First-principles data

r²SCAN run on F impurity in a Σ5(001) twist boundary of FCC Cu, occupying Cu lattice sites, 1.56 solutes per nm² finished: d_min(F-Cu) = 2.02 Å, Bader charge qB of the F impurity = -0.76 e, grain boundary expansion relative to the clean boundary, measured along the boundary normal = 0.00 Å